Simulation summary

Task: estimate the DFT-PBEsol result for AgLaOS (Cmme, #67).
Answer: shear modulus (Hill average) 25.21 GPa, Young's modulus (Hill average) 68.42 GPa, Poisson's ratio (Hill average) 0.357, longitudinal speed of sound in a polycrystal 4.183 km/s and transverse speed of sound in a polycrystal 1.974 km/s

Q: What does DFT-r2SCAN give for HfRuIrAl (F-43m) (-1% uniaxial strain along [111]) (remark: doubtful: the gap is so narrow that the bands may be crossed or inverted)?
A: The theoretical band gap is 0.06 eV.

Task: estimate the DFT-PBEsol result for MoW3 (Immm) (-1% biaxial strain in the (010) plane).
Answer: lowest optical phonon at the zone centre (negative if imaginary) 137.7 cm⁻¹

Task: estimate the DFT-r2SCAN result for BaRhAu2 (R-3m).
Answer: theoretical band gap 0.00 eV

Q: What does PET-OMAD-S (machine-learned potential) give for Zn3Cd2In2S8 (F222)?
A: The bulk modulus is 51 GPa.

Q: What does GFN1-xTB (tight binding) give for ordered Ge0.25Si0.75 (P-4m2, #115) (+3% shear strain between [100] and [001]) (remark: doubtful: the gap is so narrow that the bands may be crossed or inverted)?
A: The theoretical band gap is 0.08 eV.

Task: estimate the DFT-HSE06 result for YLuO3 (P2_1/m, #11).
Answer: bulk modulus 71 GPa

Q: What does HSE12 give for ordered BaTe0.75Se0.25 (Pm-3m, #221)?
A: The theoretical band gap is 2.66 eV.

Task: estimate the optB88-vdW result for Zr2Lu2O7 (Fd-3m, #227) (on the lattice of La2Zr2O7).
Answer: theoretical smallest direct gap 2.761 eV

Task: estimate the DFT-r2SCAN result for Sc2PBi (P6_3/mmc, #194) (at 0.5 GPa).
Answer: volume 22.5 Å³/atom

Task: estimate the DFT-PBEsol result for Ga2Sb (P6_3/mmc, #194) (+1.2% uniaxial strain along [0001]).
Answer: theoretical band gap 0.00 eV

Task: estimate the DFT-HSE06 result for BaB2HfO6 (R-3, #148) (-1% uniaxial strain along [11-20]) (remark: without LO-TO splitting).
Answer: top optical phonon 1286 cm-1

Task: estimate the DFT-PBEsol result for HfSnSiGeO7 (P1, #1).
Answer: static permittivity 20.3

Task: estimate the DFT-HSE06 result for BaCsF3 (R3c, #161) (on the lattice of FrBaF3) (remark: without LO-TO splitting).
Answer: top optical phonon 359 cm-1

Q: What does DFT-HSE06 give for Cd3STe2 (Imm2)?
A: The longest distance from Te to its first shell of neighbours is 2.846 Å.

Q: What does DFT (LDA) give for NiIr7 (Fm-3m)?
A: The density of states within about 0.2 eV of the Fermi level is 1.285 states/eV per atom, the spin polarisation near the Fermi level is 3.30 % and the largest spin moment on one atom is 0.642 μB.